bare (110) face of NiAl, surface Al atom (bonded to 6 Ni and 4 Al, and to Se of the adsorbate; level with the adsorbate-free surface's top heavy atom; one of 2 alike) beside reacted H2Se (split into Se (on Al and Ni) and 2 × H (on Ni)), coverage 1.08 per nm² by r²SCAN+rVV10 (remark: other products may be lower) → d_min(Al–Ni) 2.46 Å, maximum bond distance r_max(Al–Ni) 2.64 Å, shortest Al-Al bond distance 2.87 Å, longest Al–Al bond 2.96 Å, Al(surface)-Se(adsorbate) bond distance 2.54 Å